Formula; Theory; Remark; Hopping diffusion barrier in the easiest direction [eV]
a single Ta adatom on Ru(0001) under 1.5% of biaxial tension; RPBE; not checked against measurements; 0.498